Simulation summary

compound & symmetry & method & atomic volume [A^3/atom] \\
\hline
Pt$_{3}$Se$_{2}$ & P$\bar{3}$m1 & r2SCAN+rVV10 & 26.2 \\
Sr$_{3}$CoNbN$_{4}$ & P$\bar{1}$ & r²SCAN & 19.7 \\
Th$_{3}$P$_{2}$N$_{2}$ & R$\bar{3}$m & r²SCAN & 21.6 \\
Ge$_{2}$MoO$_{7}$ & P2$_{1}$ & r2SCAN+rVV10 & 10.4 \\
Sc6Ge & P63/m & r²SCAN & 22.4 \\
LaCoHf2N4 & C2/m & r²SCAN & 13.9 \\
NiSc$_{2}$O$_{4}$ & P$\bar{1}$ & r2SCAN+U & 11.2 \\
ZrRuF8 & P-1 & r2SCAN+rVV10 & 13.1 \\
Gd2PdAuSe5 & P21/m & r2SCAN+rVV10 & 22.5 \\
NaGaTe2 & I-42d & HSE06 & 34.2 \\
Cr4HfTe5 & P-6m2 & r²SCAN & 23.8 \\
Ca2GaSnN3 & P21/c & r²SCAN & 14.9 \\
LaYTiO$_{5}$ & Pnma & r2SCAN+rVV10 & 14.3 \\
FeCr$_{2}$O$_{6}$ & P4$_{2}$/mnm & r2SCAN+U & 9.7 \\
Nd$_{2}$Zr$_{3}$N$_{3}$ & C2/m & r²SCAN & 17.2 \\
MnCo$_{2}$Al$_{8}$ & Cmmm & r²SCAN & 16.3 \\